Calculated properties

When electrons in TlAlSe2 [I4/mcm, tetragonal] is calculated with HSE06+SOC, the maximum S²σ/τ at 300 K for abs(S) ≥ 100 μV/K is 2.6 ×10¹⁰ W/(m K² s), the maximum S²σ/τ at 600 K for abs(S) ≥ 100 μV/K is 8.5 ×10¹⁰ W/(m K² s) and the maximum S²σ/τ at 900 K for abs(S) ≥ 100 μV/K is 19 ×10¹⁰ W/(m K² s). We ran r²SCAN+SOC on electrons in SiO2 [Cc, monoclinic] and found that its (S²σ/τ)_max at T = 300 K is 3.1 ×10¹⁰ W/(m K² s), its (S²σ/τ)_max at T = 600 K is 8.8 ×10¹⁰ W/(m K² s) and its (S²σ/τ)_max at T = 900 K is 16 ×10¹⁰ W/(m K² s).